Simulation summary

formula; system; method; remark; core-level Si 2p binding-energy shift (relative to the same atom without the defect) [eV]
SiO2 on Si(001) (model 3); "Si atom (bonded to 1 H at 1.49 Å and 3 Si at 2.27 to 2.36 Å; bonded to the added H; 2.0 Å into the Si from the interface) at a Si vacancy with added H (charge +1; 3.1 Å into the Si from the interface) in a stack"; r²SCAN ΔSCF on HSE06 geometries; "atoms' shifts narrowly missed their lab check; one small model of the interface; atoms move off their sites; the frozen core made Si's shifts 12% too large in test molecules"; 0.23